[PBE] NiRu3Si8 [Pm-3m]: D_calc = 5.484 g/cm³, average nearest-neighbor distance ⟨d_NN⟩ = 2.364 Å, unit-cell parameter a = 5.621 Å, mean Ru-site bond distance (CN = 8) = 2.471 Å